Simulation summary

Compound & Case & Method & Remark & Result \\
\hline
α-quartz SiO$_{2}$(10$\bar{1}$0) with a vicinal silanol density of 7.6 nm⁻² & etch step (*O)SiF3 + HF(g) + HF(g) → *OH + HF(g) + SiF4(g) (HF breaking the last Si-O back bond, with a second HF as the proton's relay; once the site has reacted with 2 HF), 1.31 nm² cell & r2SCAN+rVV10 & not checked against measurements & E$_{coads}$ (both molecules before reaction, negative when bound) -1.24 eV; relative energy of the separated products (separated reactants = 0) -0.22 eV; reaction energy from separated reactants to adsorbed products -0.86 eV; combined desorption energy of the two volatile products 0.64 eV \\
amorphous Si$_{3}$N$_{4}$ with NH$_{2}$ and NH surface densities of 4.3 and 4.3 nm⁻² & etch step (*N)2Si(OH)2 + H2O(g) + H2O(g) → (*N)Si(OH)3 + *NH + H2O(g) (H2O breaking the Si-N back bond, with a second H2O as the proton's relay; once the site has reacted with 1 H2O), at the Si that starts bonded to O at 1.63, O at 1.66, N at 1.75 and N at 1.79 Å, whose 1.75 Å bond breaks, 1.16 nm² cell & RPBE//r2SCAN+rVV10 & not checked against measurements; one patch of a glass that a learned potential made; one site of one small amorphous model; the surface is metastable, as it has a lower form & E$_{coads}$ (both molecules before reaction, negative when bound) -0.40 eV; rxn energy (sep. reactants → sep. products, best site found) -0.86 eV \\